{"formula": "ScMgPd2", "sg": "P4/mmm", "xc": "r²SCAN", "TCR at 300 K [% per K]": 0.35, "electrical resistivity at 77 K [μΩ-cm]": 1.7, "ρ_wire (8 nm, 300 K, best of three axes) [μΩ-cm]": 12, "current-weighted average electron MFP ⟨ℓ⟩ at 300 K [nm]": 13, "Drude lifetime τ_D at T = 300 K [fs]": 15, "electronic contribution to the thermal conductivity at 300 K (Wiedemann–Franz law) [W/(m K)]": 85}
{"formula": "C49 HfSi2", "xc": "r²SCAN", "TCR at 300 K [% per K]": 0.40, "electrical resistivity at 77 K [μΩ-cm]": 1.8, "ρ_wire (8 nm, 300 K, best of three axes) [μΩ-cm]": 30, "current-weighted average electron MFP ⟨ℓ⟩ at 300 K [nm]": 14, "Drude lifetime τ_D at T = 300 K [fs]": 19, "electronic contribution to the thermal conductivity at 300 K (Wiedemann–Franz law) [W/(m K)]": 44}
{"formula": "WP2", "sg": "C2/m", "xc": "r²SCAN", "TCR at 300 K [% per K]": 0.40, "electrical resistivity at 77 K [μΩ-cm]": 5.2, "ρ_wire (8 nm, 300 K, best of three axes) [μΩ-cm]": 40, "current-weighted average electron MFP ⟨ℓ⟩ at 300 K [nm]": 5.7, "Drude lifetime τ_D at T = 300 K [fs]": 12, "electronic contribution to the thermal conductivity at 300 K (Wiedemann–Franz law) [W/(m K)]": 15}
{"formula": "Pd3Te4", "sg": "Fd-3m", "xc": "r²SCAN", "TCR at 300 K [% per K]": 0.35, "electrical resistivity at 77 K [μΩ-cm]": 7.9, "ρ_wire (8 nm, 300 K, best of three axes) [μΩ-cm]": 57, "current-weighted average electron MFP ⟨ℓ⟩ at 300 K [nm]": 5.1, "Drude lifetime τ_D at T = 300 K [fs]": 9.2, "electronic contribution to the thermal conductivity at 300 K (Wiedemann–Franz law) [W/(m K)]": 18}
{"formula": "BiLaS", "sg": "P4/nmm", "xc": "PBEsol+SOC", "TCR at 300 K [% per K]": 0.35, "electrical resistivity at 77 K [μΩ-cm]": 2.7, "ρ_wire (8 nm, 300 K, best of three axes) [μΩ-cm]": 44, "current-weighted average electron MFP ⟨ℓ⟩ at 300 K [nm]": 23, "Drude lifetime τ_D at T = 300 K [fs]": 21, "electronic contribution to the thermal conductivity at 300 K (Wiedemann–Franz law) [W/(m K)]": 53}
{"formula": "Al3Co3Si4", "sg": "Im-3m", "xc": "r²SCAN", "TCR at 300 K [% per K]": 0.40, "electrical resistivity at 77 K [μΩ-cm]": 3.4, "ρ_wire (8 nm, 300 K, best of three axes) [μΩ-cm]": 57, "current-weighted average electron MFP ⟨ℓ⟩ at 300 K [nm]": 7.5, "Drude lifetime τ_D at T = 300 K [fs]": 14, "electronic contribution to the thermal conductivity at 300 K (Wiedemann–Franz law) [W/(m K)]": 24}
{"formula": "Mg3Pt2Au", "sg": "P4/mmm", "xc": "r²SCAN", "TCR at 300 K [% per K]": 0.35, "electrical resistivity at 77 K [μΩ-cm]": 1.1, "ρ_wire (8 nm, 300 K, best of three axes) [μΩ-cm]": 16, "current-weighted average electron MFP ⟨ℓ⟩ at 300 K [nm]": 28, "Drude lifetime τ_D at T = 300 K [fs]": 21, "electronic contribution to the thermal conductivity at 300 K (Wiedemann–Franz law) [W/(m K)]": 140}
{"formula": "InNi3N", "sg": "Pm-3m", "xc": "r²SCAN", "TCR at 300 K [% per K]": 0.37, "electrical resistivity at 77 K [μΩ-cm]": 3.9, "ρ_wire (8 nm, 300 K, best of three axes) [μΩ-cm]": 44, "current-weighted average electron MFP ⟨ℓ⟩ at 300 K [nm]": 11, "Drude lifetime τ_D at T = 300 K [fs]": 21, "electronic contribution to the thermal conductivity at 300 K (Wiedemann–Franz law) [W/(m K)]": 29}